{"formula": "P42/mnm SnO2 with [Nb_Sn] = 1.7×10²¹ cm⁻³ (6.25% of Sn sites)", "case": "neutral dopants arranged periodically, fixed undoped r2SCAN cell, without spin-orbit interaction", "xc": "LAK on r2SCAN geometries", "remark": "the same calculation in HSE06 missed its lab check; dopant states pin the Fermi level, so the carrier count is an estimate", "free-carrier optical mass for light polarised along c (rigid-band host, equal electron concentration) [m_e]": 0.250, "m*_opt ⊥ c (undoped host, rigid bands, same n) [m_e]": 0.301}
{"formula": "amorphous HfO2 with 6.7 OH/nm²", "case": "reaction [C4H10O3P]H* + Hf(NMe2)4 → [C4H10O3P]Hf(NMe2)3* + HNMe2 (Hf(NMe2)4 = tetrakis(dimethylamido)hafnium) at a full inhibitor layer of butylphosphonic acid (bound by BuPO3H2 + OH* → PC4H10O3* + H2O; 3.3 per nm²), lateral cell area: 1.19 nm²", "xc": "rev-vdW-DF2//r2SCAN+rVV10", "remark": "not checked against measurements; from a constrained structure, not a true saddle; one patch of a glass that a learned potential made; the top may be a constrained point on the way into the layer", "ΔETS (vs. separated reactants) [eV]": -0.35}
{"formula": "initially clean Si(111)-(2×2) adatom–rest-atom surface after adsorption of 15.6 H atoms per nm²", "case": "removal of one surface atom as SiH4(g), lateral cell area of 1.53 nm²", "xc": "RPBE//r2SCAN+rVV10", "remark": "not checked against measurements; a rebuilt layer, which a real surface needn't reach; an upper bound", "ΔE_rem (minimum over sites found, any ligands supplied by the surface) [eV]": 0.22}
{"formula": "YAl3N4 (yttrium aluminum nitride)", "sg": "#8", "case": "substitutional carbon on the yttrium site (C_Y), ordered alloy, elemental reference states for all atomic chemical potentials", "xc": "rev-vdW-DF2 with HSE06 band edges", "remark": "not checked against measurements", "defect formation energy E^f for a mid-gap Fermi level [eV]": 3.46, "equilibrium charge state for a mid-gap Fermi level [e]": 1}
{"formula": "isolated neutral Al–Cd diatomic system", "case": "lowest of the calculated electronic states", "xc": "scalar-relativistic r2SCAN", "energy of the highest occupied orbital at an internuclear distance of 1.1 Å [eV]": -5.33, "energy of the highest occupied orbital at an internuclear distance of 1.2 Å [eV]": -5.09, "energy of the highest occupied orbital at an internuclear distance of 1.3 Å [eV]": -4.93, "energy of the highest occupied orbital at an internuclear distance of 1.4 Å [eV]": -4.80, "energy of the highest occupied orbital at an internuclear distance of 1.5 Å [eV]": -4.68, "energy of the highest occupied orbital at an internuclear distance of 1.6 Å [eV]": -4.53}
{"formula": "reaction Rh(EtCp)(chd)(g) + 13 NH3(g) → Rh(s) + 13 HCN(g) + 43/2 H2(g)", "case": "chd: 1,3-cyclohexadiene", "xc": "rev-vdW-DF2", "remark": "this method missed its lab check, putting depositions too far uphill", "ΔE_rxn (electronic) [eV]": 28.03, "ΔG at 200 °C with each gas at 1 bar [eV]": 9.82, "ΔG at 300 °C with each gas at 1 bar [eV]": 7.06, "ΔG at 400 °C with each gas at 1 bar [eV]": 4.24}
{"formula": "amorphous HfO2 on amorphous Al2O3", "case": "Hf atom (bonded to 5 O at 2.02 to 2.34 Å and 1 Hf at 3.43 Å; 1.9 Å from the defect's centre; 2.2 Å into the amorphous HfO2 from the interface) at an O vacancy (charge 0; 3.1 Å into the amorphous HfO2 from the interface) in a stack", "xc": "HSE06 ΔSCF", "remark": "atoms' shifts narrowly missed their lab check; one small model of the interface; the frozen core made Hf's shifts 21% too large in test molecules", "Hf 4f BE shift vs. the same atom without the defect [eV]": -0.03}
{"formula": "non-crystalline In2O3", "case": "O atom (bonded to 4 In; 2.48 Å from the defect) at an O vacancy (charge +2; the missing O was bonded to 4 In; nearest metals In at 2.0 Å, In at 2.4 Å, In at 2.5 Å, In at 2.7 Å and In at 3.2 Å)", "xc": "r²SCAN", "remark": "such values missed their lab check; a learned potential made the glass; includes a lasting rearrangement of the glass; the sign means little, as η is near 1", "C_Q(¹⁷O) [MHz]": -1.06, "electric-field-gradient (EFG) asymmetry η": 0.97}
{"formula": "HNEtMe adsorbed on hydroxylated α-Al2O3(0001), with 15.3 bridging OH per nm²", "case": "intact molecule, surface coverage 0.73 nm^-2", "xc": "r2SCAN+rVV10", "remark": "not checked against measurements", "ΔE_ads (negative means binding) [eV]": -0.70}
{"formula": "layer of I adatoms on Si-terminated PtSi (011) (axes b < a < c)", "case": "simulation cell of 1.58 nm² in the surface plane", "xc": "RPBE//rev-vdW-DF2", "remark": "not checked against measurements", "average formation energy per adsorbate at a coverage of 7.6 nm⁻², relative to gas-phase I2 [eV]": -0.64, "average formation energy per adsorbate at a coverage of 10.1 nm⁻², relative to gas-phase I2 [eV]": -0.11}
{"formula": "WCl5 adsorption complex on clean Co(0001)", "case": "intact molecule, surface coverage 1.19 nm^-2", "xc": "r2SCAN+rVV10", "shortest adsorbate–surface W–Co distance [Å]": 2.44, "shortest adsorbate–surface Cl–Co distance [Å]": 2.32, "maximum adsorption-induced W–Cl bond length change [Å]": 0.295}
{"formula": "crystalline germanium (Fd-3m) with 6.8×10²⁰ cm⁻³ of carbon impurities occupying 1.56% of the lattice sites", "case": "periodic dopants in charge state q = 0, undoped lattice parameters from r2SCAN, w/o SOC, CB edge taken as Ec(L)", "xc": "LAK on r2SCAN geometries", "remark": "not checked against measurements", "Γ-valley energy relative to the conduction band minimum in the undoped host [eV]": 0.032, "position of the conduction band's Δ minimum (k = 0.81 ΓX) with respect to Ec before doping [eV]": 0.301, "(EΔ − Ec)_doped − (EΔ − Ec)_undoped for the conduction valley at k = 0.81 ΓX [eV]": 0.030}
{"formula": "the aqueous conversion of [RuO2(OH)(H2O)2]⁺ (trigonal bipyramidal, singlet) to [RuO2(OH)(H2O)2]⁺ (trigonal bipyramidal, triplet)", "xc": "PBE0-D3(BJ)/SMD//B3LYP-D4 with no outer waters", "remark": "not checked against measurements; a closed shell was kept, though an open one is lower", "standard Gibbs energy change at 25 °C [kJ mol⁻¹]": -7.2}
{"formula": "P42/mnm SnO2 with [Pb_Sn] = 1.7×10²¹ cm⁻³ (6.25% of Sn sites)", "case": "neutral dopants arranged periodically, fixed undoped r2SCAN cell, without spin-orbit interaction", "xc": "TASK on r2SCAN geometries", "remark": "the same calculation in HSE06 missed its lab check", "computed dopant-induced band-gap change ΔEg between host-derived band edges [eV]": -0.256}
{"formula": "ordered Hf0.5Zr0.5O2", "sg": "#7", "case": "substitutional yttrium on the hafnium site (Y_Hf), total magnetization (μB): 2 for q = +1, 1 for q = 0, metastable minimum for q = 0", "xc": "DD-r2SCAN", "remark": "the same atoms are lower as another defect; the host itself traps this carrier about as well", "(+1/0) CTL above the VBM [eV]": 0.89, "(+1/0) CTL below the CBM [eV]": 5.44}
{"formula": "reactant-side complex along the gas-phase abstraction path from BBr3 + SiH3 to BBr2 + SiH3Br", "case": "spin-1/2 state", "xc": "ωB97X-D3(BJ)", "ΔS with respect to the free reactants at 298 K and 1 bar [J/(mol K)]": -149.2, "r_B–Si (extra reactant–reactant bond) [Å]": 2.18, "Mayer bond order of the additional B–Si bond between the two reactants": 0.57, "Hirshfeld charge of the first reactant fragment [e]": -0.11, "fragment spin population of reactant 1": 0.65}
{"formula": "Si2N2O on a Si(001) substrate", "case": "Si dangling bond (backed by three Si, a centre of the Pb family) with added H near the interface, 0.9 Å deep in Si, measured from interface 1", "xc": "HSE", "remark": "one site in one model; a lower structure may be missing; this method missed its lab check", "Eb(H) at constant q = 0 (vs. free H atom, Eb > 0 means bound) [eV]": 3.23, "energy required to remove H as a free atom with EF at the top of the Si valence band [eV]": 3.10, "dissociation energy to release a free H atom with the Fermi level at midgap of Si (positive if bound) [eV]": 3.23, "energy gained on binding a free hydrogen atom when the Fermi level lies at the conduction band minimum of silicon [eV]": 3.21}
{"formula": "ZnSe", "sg": "F-43m", "case": "coherent twin boundary on (111), a rotation twin, under 2% tensile biaxial strain in the plane", "xc": "LDA on r2SCAN geometries", "electron potential-energy step across the fault, towards the cation face [eV]": 0.010}
{"formula": "BaZrO3 with the perovskite structure", "case": "film orientation: (001), biaxial strain: -1%, space group: I4/mcm, axes: pseudocubic with a ≤ b, single domain, fixed strain, 0 K", "xc": "LDA", "remark": "not checked against measurements", "cross-plane relative permittivity εr from the D–E chord between ±1 MV/cm": 48.5, "change in out-of-plane polarization from 0 to 1 MV/cm [μC/cm²]": 4.21, "stored energy density at an out-of-plane field of 1 MV/cm [J/cm³]": 2.11}
{"formula": "the gas-phase dissociative ionization e⁻ + MoCl3(NH2) → MoCl3⁺ + NH2 + 2 e⁻", "xc": "B2GP-PLYP-D3(BJ)//ωB97X-D3(BJ)", "remark": "not checked against measurements", "0 K thermochemical threshold energy [eV]": 12.01}
{"formula": "clean monoclinic WO3(001)", "case": "ordered monolayer of the carboxylic acid C12H24O2 (R-COOH → RCOO* + H*, R = undecyl, H* on a surface anion), areal density 1.84 nm⁻², 1-molecule supercell", "xc": "rev-vdW-DF2", "remark": "this kind of calculation missed its lab check; protons moved, so the layer isn't quite the equation's product", "SAM thickness (uncoated surface's top atom to molecules' top atom, H atoms excluded) [Å]": 5.9}
{"formula": "aqueous cleavage of the Ta-O bond of TaO(OH)2-OTaO(OH)2 (a cluster model of Ta2O5) by oxalic acid", "case": "3 further explicit waters, etchant at 1 mol/L", "xc": "PBE0-D3(BJ)/SMD//B3LYP-D4", "remark": "this method missed its lab check; includes the metal's uptake of water; the metal may hold too few waters; forms with a further bridge, which can be much lower, were left out", "free energy of the pre-reaction complex with respect to the isolated reactants at 25 °C [kJ mol⁻¹]": -58.2, "G_rel of the product complex (25 °C, reference: infinitely separated reactants) [kJ mol⁻¹]": -79.2}
{"formula": "gaseous WF3Cl3⁻", "case": "doublet, anion of: trichlorotrifluorotungsten", "xc": "ωB97X-D3(BJ)", "ZPE [eV]": 0.283, "lowest harmonic vibrational frequency [cm⁻¹]": 92, "maximum harmonic wavenumber ν̃_max [cm⁻¹]": 681}
{"formula": "non-crystalline InGaZnO4", "case": "Ga atom (bonded to 4 O; 3.48 Å from the defect) at an O vacancy holding one H (charge +1; as H on metal; the missing O was bonded to 1 In and 3 Ga; nearest metals Ga at 2.0 Å, Ga at 2.3 Å, Ga at 2.4 Å, In at 2.5 Å and Ga at 3.7 Å)", "xc": "r²SCAN", "remark": "such values missed their lab check; a learned potential made the glass", "⁷¹Ga quadrupolar coupling constant C_Q [MHz]": 17.5, "electric-field-gradient (EFG) asymmetry η": 0.76}
{"formula": "surface-bound CH2CHCC on (001)-oriented, Mo/N-terminated beta-phase Mo2N", "xc": "rev-vdW-DF2", "remark": "the program warned about an electronic state", "shortest C-Mo distance (adsorbate C, surface Mo) [Å]": 2.17, "maximum C-C bond length within the adsorbate [Å]": 1.50, "d_max(C-H) within the adsorbate [Å]": 1.11}
{"formula": "MgO (magnesium oxide)", "sg": "#225", "case": "nickel interstitial (Ni_i), most stable configuration on the diffusion path", "xc": "r²SCAN", "remark": "not checked against measurements", "defect relaxation volume for q = 0 [Å³]": 23.4}
{"formula": "alpha-Si3N4", "sg": "#159", "case": "zinc interstitial (Zn_i), under the most favourable growth conditions for the dopant, Δμ_Zn = 0 eV relative to the elemental phase", "xc": "r2SCAN with HSE06 band edges", "remark": "a lower state may be missing; not checked against measurements", "charge-state +2 formation energy (EF at the VB maximum) [eV]": -2.33, "charge-state +1 formation energy (EF at the VB maximum) [eV]": 0.42, "charge-state 0 formation energy (EF at the VB maximum) [eV]": 3.90, "charge-state -1 formation energy (EF at the VB maximum) [eV]": 9.50, "charge-state -2 formation energy (EF at the VB maximum) [eV]": 14.96, "defect formation energy E^f for a mid-gap Fermi level [eV]": 3.48}
{"formula": "wurtzite AlN", "sg": "P63mc", "case": "S migration by the interstitial mechanism, path: the lowest for long-range travel within one plane, charge -2", "xc": "r²SCAN", "remark": "depends on the cell's size; a rival form or path lies close; not checked against measurements", "lowest principal component of the activation elastic dipole tensor, transition state minus the orientation average of the ground state (positive if the crystal expands) [eV]": -3.3, "second-largest eigenvalue of the migration dipole tensor P_sad − ⟨Pgs⟩, ground state averaged over its orientations, positive sign for dilation [eV]": 2.4, "largest eigenvalue of ΔPij = Pij(saddle) − ⟨Pij(ground state)⟩ averaged over orientations (positive for lattice expansion) [eV]": 22.3}
{"formula": "freestanding (-111)-oriented monoclinic ZrO2 (P21/c) thin film with a thickness of 5 cation layers", "case": "H2O uptake: 4 per 44 Å² per face", "xc": "one-shot HSE06 on r2SCAN+rVV10 orbitals and geometries", "remark": "the same calculation in r2SCAN+rVV10 missed its lab check", "surface formation energy (mean of both faces, relative to the crystal and free H2O at 0 K) [J/m²]": -0.3, "[E(slab + n H2O) − E(bare slab) − n E(H2O)]/n [eV]": -0.929}
{"formula": "amorphous indium gallium zinc oxide with an atomic ratio of In:Ga:Zn = 1:3:2", "case": "Ga atom (bonded to 4 O; 3.10 Å from the defect) at an O vacancy holding one H (charge -1; as H on metal; the missing O was bonded to 3 Ga; nearest metals Ga at 1.6 Å, Ga at 1.8 Å, Ga at 2.1 Å, Ga at 3.4 Å and Ga at 3.6 Å)", "xc": "r²SCAN", "remark": "such values missed their lab check; a learned potential made the glass; metals trap two of the electrons, and in HSE06 such forms are almost never as stable as charge +1", "⁷¹Ga quadrupolar coupling constant C_Q [MHz]": 10.7, "electric-field-gradient (EFG) asymmetry η": 0.85}
{"formula": "antipolar orthorhombic (Pbca) HfO2 with Al on 12.5% of the cation sites and compensating vacancies on 3.12% of the O sites, with the dopants clustered on neighbouring sites", "case": "σ = 0, Hf28Al4O62 supercell", "xc": "r2SCAN+rVV10", "remark": "not checked against measurements", "short lattice constant of the pseudocubic cell [Å]": 4.948, "intermediate-length cell edge in the pseudocubic setting [Å]": 4.983, "pseudocubic long-axis length [Å]": 5.186}
{"formula": "isolated neutral Cs–W diatomic system", "case": "lowest-energy state found, zero impact parameter, as a function of c.m. collision energy", "xc": "scalar-relativistic MP2", "remark": "not checked against measurements; lacks spin-orbit coupling, which matters here", "distance of closest approach at 1 eV [Å]": 2.334, "distance of closest approach at 3 eV [Å]": 2.118, "distance of closest approach at 10 eV [Å]": 1.845, "distance of closest approach at 30 eV [Å]": 1.583, "distance of closest approach at 100 eV [Å]": 1.285}